Simulation summary

When GeIBr$_{2}$ [C2/m] (1 GPa) is calculated with rev-vdW-DF2 (remark: doubtful), the hole mass (harmonic mean over directions) is 2.027 m_e.
We ran LAK on La4SeS3O4 [Cm] (remark: doubtful) and found that its hole mass (harmonic mean over directions) is 0.883 m_e.
We ran r²SCAN on monoclinic calcium acetylide-III (remark: doubtful) and found that its hole mass (harmonic mean over directions) is 2.583 m_e.
We ran GGA-PBEsol on Mg2CdZnTe4 [I-42m] (-2% biaxial strain in the (001) plane) and found that its hole mass (harmonic mean over directions) is 0.288 m_e, its energy relative to the unstrained cell is 3.620 meV/atom and its mean in-plane stress, positive in tension is -0.883 GPa.
We ran HSE on Y3GaO6 [Cmc21] (+2.4% uniaxial strain along [100]) (remark: doubtful) and found that its hole mass (harmonic mean over directions) is 1.784 m_e.
We ran GLLB-SC on CdP2 [Pna21] (at 2 GPa) and found that its hole mass (harmonic mean over directions) is 0.581 m_e.
We ran GGA-PBEsol on TaYN$_{2}$O [Pmc2$_{1}$] (5 GPa) and found that its hole mass (harmonic mean over directions) is 1.155 m_e.
We ran GGA-PBEsol on In2Ga3P4Sb [Cm] (+1.2% uniaxial strain along [010]) and found that its hole mass (harmonic mean over directions) is 0.124 m_e, its energy relative to the unstrained cell is 0.996 meV/atom and its uniaxial stress, positive in tension is 1.174 GPa.
When AlGa$_{3}$PSb$_{3}$ [Pmm2] is calculated with r²SCAN, the hole mass (harmonic mean over directions) is 0.116 m_e.
We ran GGA-PBEsol on MgZn4Se4Te [Imm2] (-2.4% biaxial strain in the (001) plane) (remark: doubtful) and found that its hole mass (harmonic mean over directions) is 0.276 m_e.
When zinc fluorogermanate [P$\bar{3}$1c] is calculated with BEEF-vdW (remark: doubtful), the hole mass (harmonic mean over directions) is 4.492 m_e.
When UCa$_{2}$As$_{2}$O$_{10}$ [C2/m] is calculated with r²SCAN+D3(BJ) (remark: doubtful), the hole mass (harmonic mean over directions) is 3.319 m_e.
When Be$_{2}$HgMgCd$_{4}$Te$_{8}$ [Imm2] ([001]–[010] shear strain: +3.6%) is calculated with r²SCAN, the hole mass (harmonic mean over directions) is 0.279 m_e, the energy relative to the unstrained cell is 3.064 meV/atom and the shear stress is 0.862 GPa.
When Sr3V2O8 [C2] (+1.6% biaxial strain in the (001) plane) is calculated with r²SCAN (remark: doubtful), the hole mass (harmonic mean over directions) is 2.245 m_e.
We ran vdW-DF3-opt1 on C$_{7}$H$_{11}$NO$_{4}$ [P2$_{1}$] (1 GPa) and found that its hole mass (harmonic mean over directions) is 3.268 m_e.
When ZnHgSSe [P6$_{3}$mc] is calculated with MGGAC, the hole mass (harmonic mean over directions) is 0.347 m_e and the median energy of the optical transitions is 6.102 eV.
When YInSe3 [R3m] is calculated with r²SCAN+D3(BJ), the hole mass (harmonic mean over directions) is 0.559 m_e, the shear modulus (Hill average) is 18.70 GPa, the Young's modulus (Hill average) is 47.67 GPa, the elastic constant C11 is 81.48 GPa and the elastic constant C12 is 27.67 GPa.
When PbSrTeO$_{6}$ [P312] is calculated with GGA-PBEsol, the hole mass (harmonic mean over directions) is 4.254 m_e, the shear modulus (Hill average) is 39.00 GPa, the Young's modulus (Hill average) is 101.7 GPa, the elastic constant C11 is 188.2 GPa and the elastic constant C12 is 100.4 GPa.
We ran r²SCAN on Zn$_{2}$Cd$_{3}$MgO$_{6}$ [Cm] and found that its hole mass (harmonic mean over directions) is 0.513 m_e.
We ran LDA (VWN) on B3 beryllium sulphide (+1% (001) biaxial strain) and found that its hole mass (harmonic mean over directions) is 0.496 m_e.
When NbTlBa$_{2}$O$_{6}$ [R$\bar{3}$] is calculated with mBJ (remark: doubtful), the hole mass (harmonic mean over directions) is 0.762 m_e.
We ran GGA-PBEsol on strontium zirconium selenide [Pnma] (remark: doubtful: the gap is so narrow that the bands may be inverted) and found that its hole mass (harmonic mean over directions) is 0.500 m_e.
When Zn$_{2}$BeSe$_{2}$Te [P3m1] is calculated with PBEsol+SOC, the hole mass (harmonic mean over directions) is 0.250 m_e.
When YK$_{2}$AsO$_{4}$ [P2/m] is calculated with GGA-PBEsol, the hole mass (harmonic mean over directions) is 0.861 m_e and the median energy of the optical transitions is 6.119 eV.
We ran GGA-PBEsol on In4Al3P4As3 [R3m] and found that its hole mass (harmonic mean over directions) is 0.213 m_e.
We ran r²SCAN on Zn$_{3}$Cd$_{2}$MgS$_{6}$ [P3m1] (P3m1-type order, 21% pairs of dissimilar atoms) and found that its hole mass (harmonic mean over directions) is 0.648 m_e and its energy relative to the P3m1 order with 14% unlike pairs is 0.774 meV/atom.
When Al$_{4}$InAs$_{4}$Sb [R3m] is calculated with r²SCAN, the hole mass (harmonic mean over directions) is 0.265 m_e.
We ran GGA-PBEsol on SnHf$_{3}$O$_{8}$ [Cmmm] (remark: doubtful) and found that its hole mass (harmonic mean over directions) is 0.838 m_e.
We ran LDA on Sn$_{2}$Ge$_{2}$SeTe$_{3}$ [Pm] and found that its hole mass (harmonic mean over directions) is 0.320 m_e.
When C6H20Cl2N2O10 [C2/c] is calculated with rVV10 (remark: doubtful), the hole mass (harmonic mean over directions) is 8.709 m_e.
We ran r²SCAN on BaAl2S4 [I422] (remark: doubtful) and found that its hole mass (harmonic mean over directions) is 1.800 m_e.
When InScTe$_{3}$ [Cmc2$_{1}$] is calculated with r²SCAN+D3(BJ), the hole mass (harmonic mean over directions) is 0.404 m_e.